- Sc6Ir3Ni2Pd (Cmmm): optB88-vdW (remark: doubtful: it includes the strain energy of another functional's geometry) mixing energy relative to Sc2IrPd and Sc2IrNi in the P4/mmm structure 6.804 meV/atom